With r2SCAN+rVV10, we obtain for Ba(SeH)I (space group C2/m) a mean Bader basin volume (Ba) of 29.6 Å³, a mean Bader basin volume (H) of 7.6 Å³, a mean Bader basin volume (Se) of 39.0 Å³ and a mean Bader basin volume (I) of 56.6 Å³.

With DFT-r2SCAN, we obtain for tetragonal Au3Pd4Ni (space group I4/mmm) a computed band gap with spin-orbit coupling of 0.00 eV.

Calculations on monoclinic CuAg2CaBa2F14 (space group C2/c) with r2SCAN shifted to the HSE06 gap yield a computed onset above band gap of 0.01 eV, an onset of direct absorption at 10 per μm of 0.90 eV, a direct absorption at 589 nm of 15 per μm and an efficiency of an ideal solar cell 0.5 μm thick by direct absorption of 23.7 %.

With r2SCAN+U, we obtain for cubic NiMg3O4 (space group Pm-3m) a mean electron mass of 1.60 electron masses.

Calculations on tetragonal Zn5Au4Pt (space group P4/mmm) with DFT-r2SCAN yield an energy of formation of -0.29 eV per atom.

Calculations on orthorhombic Au7Cu5Ba (space group Imm2) with DFT-r2SCAN yield an interband ε2 (3 eV) of 8.6 and an interband ε2 (5 eV) of 4.7.

Calculations on rhombohedral Al8WHf3 (space group R3m) with DFT-r2SCAN yield an energy of formation of -0.34 eV per atom.

Calculations on Pd5Ga3 (space group Cmmm) with DFT-r2SCAN yield a mean Bader charge (Pd) of -0.38 e and a mean Bader charge (Ga) of 0.63 e.

With r2SCAN+rVV10, we obtain for triclinic C18H42B20 (space group P-1) a distance to the next valence band of 0.01 eV.

Calculations on Rb6ReP4 (space group P63mc) with r2SCAN+rVV10 yield a mean Bader basin volume (Rb) of 32.7 Å³, a mean Bader basin volume (Re) of 19.7 Å³ and a mean Bader basin volume (P) of 40.2 Å³.

With DFT-r2SCAN, we obtain for monoclinic Mo2NbTa6 (space group C2/m) a nearest neighbours (Ta–Mo) of 2.75 Å and a nearest neighbours (Nb–Mo) of 2.83 Å.

Calculations on tetragonal Rh2NbSc (space group P4/mmm) with DFT-r2SCAN yield a resistivity times mean free path along worst axis of 9.50 ×10⁻¹⁶ Ω m².

With DFT-HSE06, we obtain for Tl2Ac2US6 (space group C2/m) a computed band gap of 2.62 eV.

Calculations on monoclinic RuSr2Rb3O6 (space group C2/m) with r2SCAN shifted to the HSE06 gap yield a refractive index at 589 nm (at 8° from c) of 2.04, a refractive index at 589 nm (nearly perpendicular to the bc plane) of 2.08 and a refractive index at 589 nm (along b) of 2.09.

With DFT-r2SCAN, we obtain for trigonal RhSrSbO6 (space group P312) an energy of formation of -1.67 eV per atom.

Calculations on tetragonal Zn7MgCa2 (space group P-4m2) with DFT-r2SCAN yield a states at the Fermi level of 0.45 per eV per atom.

With r2SCAN+rVV10, we obtain for orthorhombic ZnSrNa2Sb2 (space group Pmc21) a distance to the next valence band of 0.05 eV.

Calculations on trigonal VLiS2 (space group P-3m1) with DFT-r2SCAN yield a log moment slope with log volume of 0.36 and a hydrostatic bulk modulus of 61.0 GPa.

With r2SCAN+rVV10, we obtain for monoclinic MgCa5Se6 (space group C2/m) a mean Bader charge (Ca) of 1.49 e, a mean Bader charge (Mg) of 1.69 e and a mean Bader charge (Se) of -1.53 e.

Calculations on tetragonal AlPt4Mg3 (space group P4/mmm) with DFT-r2SCAN yield a mean Bader basin volume (Mg) of 5.2 Å³, a mean Bader basin volume (Pt) of 25.4 Å³ and a mean Bader basin volume (Al) of 4.6 Å³.

With DFT-r2SCAN, we obtain for orthorhombic In2Cu5Ba (space group Immm) a reflectance (450 nm) of 54 %, a reflectance (550 nm) of 70 %, a reflectance (633 nm) of 75 % and a reflectance (650 nm) of 75 %.

Calculations on YbFe5P3 (space group Pnma) with DFT-r2SCAN yield a net moment of 0.00 μB per atom.

Calculations on rhombohedral RhIrB2O6 (space group R-3) with r2SCAN shifted to the HSE06 gap yield a refractive index at 589 nm (across c) of 2.61 and a refractive index at 589 nm (along c) of 2.52.

With r2SCAN+rVV10, we obtain for Cs3NaAu2P2 (space group Pm) a mean electron mass of 0.52 electron masses.

With r2SCAN+rVV10, we obtain for orthorhombic Rh3Cs2S4 (space group Fmmm) a distance to the next valence band of its spin of 0.02 eV.

With DFT-r2SCAN, we obtain for monoclinic Al2YLa6 (space group C2/m) a net moment of 0.00 μB per atom.

With DFT-r2SCAN, we obtain for hexagonal Pr3WO9B (space group P63) a nearest neighbours (B–O) of 1.37 Å, a nearest neighbours (W–O) of 1.88 Å and a nearest neighbours (Pr–O) of 2.38 Å.

With r2SCAN shifted to the HSE06 gap, we obtain for monoclinic NpPdCd2O6 (space group C2/m) a computed onset above band gap of 0.48 eV, an onset of direct absorption at 10 per μm of 3.27 eV, a direct absorption at 589 nm of 0.00 per μm and an efficiency of an ideal solar cell 0.5 μm thick by direct absorption of 6.9 %.

With DFT-r2SCAN, we obtain for hexagonal PtSr (space group P63/mmc) a wavelength (dip in reflectance) of 550 nm and a reflectance (dip in reflectance) of 26 %.

Calculations on trigonal CrNaFr2H6 (space group P-3m1) with DFT-r2SCAN yield a net moment of 0.00 μB per atom.

With r2SCAN+SOC, we obtain for orthorhombic AlMnSc (space group Amm2) a bound on the energy product of 20 kJ/m³ and a spin magnetisation of 0.32 T.

Calculations on rhombohedral Al4Ag (space group R-3m) with DFT-r2SCAN yield an elastic constant (C11) of 152 GPa, an elastic constant (C12) of 74.1 GPa, an elastic constant (C13) of 67.9 GPa, an elastic constant (C33) of 160 GPa, an elastic constant (C44) of 46.7 GPa and an elastic constant (C14) of -5.5 GPa.